Calculated properties

Cu2Mn3 in I4/mmm by r²SCAN => modulus of elasticity in shear 49 GPa, tensile modulus 129 GPa
Mn2CaN2 in P-3m1 by r²SCAN => modulus of elasticity in shear 73 GPa, tensile modulus 181 GPa
V2Nb5N8 in Cmcm by r²SCAN => modulus of elasticity in shear 171 GPa, tensile modulus 426 GPa
Pd7RhSe8 in P-4 by r²SCAN => modulus of elasticity in shear 24 GPa, tensile modulus 66 GPa
PtLaSr in Pmmn by r2SCAN+rVV10 => modulus of elasticity in shear 14 GPa, tensile modulus 36 GPa
Mo3MnC in P4/nmm by r²SCAN => modulus of elasticity in shear 104 GPa, tensile modulus 266 GPa
ZrCa2S4 in Cmmm by r2SCAN+rVV10 => modulus of elasticity in shear 34 GPa, tensile modulus 83 GPa
Sc2CrMoN4 in C2 by r²SCAN => modulus of elasticity in shear 165 GPa, tensile modulus 401 GPa
Ni2Sr2KO6 in I4/mmm by r2SCAN+U => modulus of elasticity in shear 44 GPa, tensile modulus 114 GPa
ZnNiRuO4 in Imma by r2SCAN+U => modulus of elasticity in shear 60 GPa, tensile modulus 162 GPa
Al4Mo3VTi8 in Pmm2 by r²SCAN => modulus of elasticity in shear 61.5 GPa, tensile modulus 161 GPa
Zn4O2NF in Pc by r²SCAN => modulus of elasticity in shear 34 GPa, tensile modulus 94 GPa
RhCoAs in Pnma by PBEsol => modulus of elasticity in shear 62 GPa, tensile modulus 168 GPa
CrMo4TiZr2N3 in P4/mmm by r²SCAN => modulus of elasticity in shear 138 GPa, tensile modulus 347 GPa
BeFeSc4 in P2/m by r²SCAN => modulus of elasticity in shear 24 GPa, tensile modulus 63 GPa
Sc2Mn3Si in P63/mmc by r²SCAN => modulus of elasticity in shear 71 GPa, tensile modulus 164 GPa